First-principles data

| compound | symmetry | case | functional | result |
|---|---|---|---|---|
| rutile titanium dioxide | - | +3% equibiaxial strain in (100) | rigid-ion Morse (force field) | min. optical phonon freq. at Γ (imag. as negative) 215.5 cm^-1 |
| LiSr3IrO6 | R-3c | +1% biaxial strain in the (0001) plane | PBEsol | out-of-plane strain ε<sub>⊥</sub> for the (0001) orientation -0.621 % |
| Tl2Zn3N2Te | P6/mmm | - | MACE-MPA-0 (machine-learned potential) | volume per atom 25 Å³ per atom |
| cubic Na<sub>2</sub>AgSbBr<sub>6</sub> | Fm-3m | - | r²SCAN | CBM effective mass 0.28 m_0 |